First-principles data

## Mg2GePBr3 [P4/mmm]
PET-OMAD-S (machine-learned potential) results
lowest optical phonon at the zone centre (negative if imaginary): -96.66 cm⁻¹

## monoclinic Sn2C3Si3 [Cm, #8]
PET-OMat-S (machine-learned potential) results
lowest optical phonon at the zone centre (negative if imaginary): 100.3 cm⁻¹

## trigonal HfSnPtSe6 [P3m1, #156]
SevenNet-0+D3(BJ) (machine-learned potential) results
lowest optical phonon at the zone centre (negative if imaginary): 13.71 cm⁻¹

## Hf2SnGeO8 [Cmm2]
MACE-MPA-0 (machine-learned potential) results
lowest optical phonon at the zone centre (negative if imaginary): 104.6 cm⁻¹